DFT results

Task: estimate the r²SCAN result for a Ga atom (bonded to 4 O; 3.64 Å from the defect) at an O vacancy holding one H (charge +1; as H on metal; the missing O was bonded to 2 In and 2 Zn; nearest metals Zn at 1.7 Å, Zn at 2.0 Å, In at 2.1 Å, In at 3.0 Å and In at 3.5 Å) in amorphous InGaZnO4 (cooled at 270 K/ps) (remark: not checked against measurements; a learned potential made the glass; without the cell's charged background, about 0.2 eV higher per unit of positive charge; with the core hole its sign may differ).
Answer: initial-state chemical shift of the Ga 1s binding energy from its mean in the defect-free film -0.14 eV and initial-state Ga 1s core-level shift (CLS) from the same atom's binding energy in the pristine structure 0.00 eV

Task: estimate the r²SCAN result for a Ga atom (bonded to 5 O; 3.72 Å from the defect) at interstitial H (charge -1; as H on metal; nearest metals Ga at 1.5 Å, Ga at 2.2 Å, Ga at 2.8 Å, Ga at 3.1 Å and Ga at 3.7 Å) in amorphous In-Ga oxide (In:Ga = 1:2) (remark: not checked against measurements; a learned potential made the glass; usually not the lowest form at this charge; includes a lasting rearrangement of the glass; without the cell's charged background, about 0.2 eV higher per unit of positive charge; with the core hole its sign may differ).
Answer: initial-state chemical shift of the Ga 1s binding energy from its mean in the defect-free film -0.41 eV and initial-state Ga 1s core-level shift (CLS) from the same atom's binding energy in the pristine structure -0.02 eV

Q: What does r²SCAN give for a Ga atom (bonded to 4 O; 2.98 Å from the defect) at an O vacancy (charge 0; the missing O was bonded to 2 Ga and 1 Zn; nearest metals Ga at 1.6 Å, Ga at 1.8 Å, Zn at 2.5 Å, Ga at 3.0 Å and Ga at 3.3 Å) in amorphous oxide of Ga and Zn in the atomic ratio 5:1 (remark: not checked against measurements; a learned potential made the glass; with the core hole its sign may differ)?
A: The initial-state chemical shift of the Ga 1s binding energy from its mean in the defect-free film is 0.34 eV and the initial-state Ga 1s core-level shift (CLS) from the same atom's binding energy in the pristine structure is 0.05 eV.

Task: estimate the r²SCAN result for a Ga atom (bonded to 4 O; 3.78 Å from the defect) at an O vacancy (charge +2; the missing O was bonded to 2 In and 1 Ga; nearest metals In at 2.3 Å, In at 2.3 Å, Ga at 2.4 Å, Zn at 2.6 Å and Zn at 3.4 Å) in amorphous In-Ga-Zn oxide (In:Ga:Zn = 4:2:3) (remark: not checked against measurements; a learned potential made the glass; without the cell's charged background, about 0.2 eV higher per unit of positive charge; with the core hole its sign may differ).
Answer: initial-state chemical shift of the Ga 1s binding energy from its mean in the defect-free film 0.14 eV and initial-state Ga 1s core-level shift (CLS) from the same atom's binding energy in the pristine structure -0.07 eV

Q: What does r²SCAN give for a Ga atom (bonded to 5 O; 3.41 Å from the defect) at interstitial H (charge -1; as H on metal; nearest metals Ga at 1.8 Å, In at 2.0 Å, Ga at 2.8 Å, Ga at 3.0 Å and Ga at 3.2 Å) in amorphous oxide with a metal composition of In:Ga:Zn = 2:3:1 (remark: not checked against measurements; a learned potential made the glass; usually not the lowest form at this charge; without the cell's charged background, about 0.2 eV higher per unit of positive charge; with the core hole its sign may differ)?
A: The initial-state chemical shift of the Ga 1s binding energy from its mean in the defect-free film is 0.21 eV and the initial-state Ga 1s core-level shift (CLS) from the same atom's binding energy in the pristine structure is -0.03 eV.

Task: estimate the r²SCAN result for a Ga atom (bonded to 4 O; to 5 O without the defect; 2.31 Å from the defect) at an O vacancy holding one H (charge +1; as H on metal; the missing O was bonded to 4 Ga; nearest metals Ga at 1.8 Å, Ga at 2.1 Å, Ga at 2.2 Å, Ga at 2.3 Å and Ga at 3.4 Å) in amorphous Ga2O3 (remark: not checked against measurements; a learned potential made the glass; without the cell's charged background, about 0.2 eV higher per unit of positive charge; with the core hole its sign may differ).
Answer: initial-state chemical shift of the Ga 1s binding energy from its mean in the defect-free film 0.50 eV and initial-state Ga 1s core-level shift (CLS) from the same atom's binding energy in the pristine structure 0.42 eV

Task: estimate the r²SCAN result for a Ga atom (bonded to 4 O; 3.64 Å from the defect) at an O vacancy holding two H (charge 0; as two H on metals; the missing O was bonded to 4 Zn; nearest metals Zn at 1.9 Å, Zn at 2.0 Å, Zn at 2.1 Å, Zn at 2.1 Å and Zn at 3.7 Å) in amorphous oxide with a metal composition of In:Ga:Zn = 1:1:4 (remark: not checked against measurements; a learned potential made the glass; includes a lasting rearrangement of the glass; with the core hole its sign may differ).
Answer: initial-state chemical shift of the Ga 1s binding energy from its mean in the defect-free film -0.22 eV and initial-state Ga 1s core-level shift (CLS) from the same atom's binding energy in the pristine structure 0.10 eV

Q: What does r²SCAN give for a Ga atom (neighbours O at 1.83, 1.87 and 1.91 Å; H at 1.53 Å; nearest metal Ga at 3.13 Å; 1.53 Å from the defect) at an O vacancy holding one H (charge -1; as H on metal; the missing O was bonded to 1 In, 2 Ga and 1 Zn; nearest metals Ga at 1.6 Å, In at 1.8 Å, Ga at 2.1 Å, Zn at 2.6 Å and Zn at 3.6 Å) in amorphous oxide with a metal composition of In:Ga:Zn = 1:2:1 (remark: not checked against measurements; a learned potential made the glass; metals trap two of the electrons, and in HSE06 such forms are almost never as stable as charge +1; without the cell's charged background, about 0.2 eV higher per unit of positive charge; with the core hole its sign may differ)?
A: The initial-state chemical shift of the Ga 1s binding energy from its mean in the defect-free film is -0.43 eV and the initial-state Ga 1s core-level shift (CLS) from the same atom's binding energy in the pristine structure is -0.33 eV.